DFT results

Q: What does harmonic transition-state theory on r2SCAN+rVV10//rev-vdW-DF2 give for the decomposition of surface-bound MoO2Cl2 to surface-bound MoO2Cl and Cl on Mo(110) with 10.7 coadsorbed O atoms per nm² (A = 1.12 nm²) (remark: the same calculation in rev-vdW-DF2 missed its lab check on clean surfaces' barriers; the layer has a lower arrangement that the search missed; the barrier may be far too high, as the path may not begin at the reactant's lowest pose; the layer rearranges into a higher form than its reference, and a lower one may exist; no saddle was found on the path; may be too fast, as any rise to the separated fragments isn't counted)?
A: The log10 of the reaction probability per collision from the gas (300 °C, if the layer doesn't block it) is 0.0.

Q: What does harmonic transition-state theory on rev-vdW-DF2 give for acac ligand detachment from Rh(acac)3* to give Rh(acac)2* + acac* on Rh(111) with H preadsorbed at 7.6 × 10¹⁴ atoms/cm² (1.57 nm² cell, acac: acetylacetonate) (remark: this method missed its lab check on clean surfaces' barriers; any barrier to entering the layer is left out; no saddle, and the path may rise further; may be too fast, as any rise to the separated fragments isn't counted)?
A: The log10 of the reaction probability per collision from the gas (300 °C, if the layer doesn't block it) is -0.8.

Task: estimate the harmonic transition-state theory on r2SCAN+rVV10//rev-vdW-DF2 result for the reaction Ru(PhEt)(chd)* → Ru(cyclo[CH2CHCHCHCHCH])(PhEt)* + H* on Ru(0001) precovered with 7.5 NH per nm² (1.59 nm² cell, PhEt: ethylbenzene, chd: 1,3-cyclohexadiene) (remark: the same calculation in rev-vdW-DF2 missed its lab check on clean surfaces' barriers; any barrier to entering the layer is left out; may be too fast, as any rise to the separated fragments isn't counted).
Answer: log10 of the reaction probability per collision from the gas (300 °C, if the layer doesn't block it) -0.4

Q: What does harmonic transition-state theory on RPBE//rev-vdW-DF2 give for MoOCl4* → MoOCl3* + Cl* on Mo-precovered, Si-terminated tetragonal MoSi2(112) (19.4 Mo/nm²) (A = 1.24 nm²) (remark: the saddle has no imaginary mode on a rigid slab; an earlier saddle may be higher; may be too fast, as any rise to the separated fragments isn't counted)?
A: The log10 of the reaction probability per collision from the gas (300 °C) is 0.0.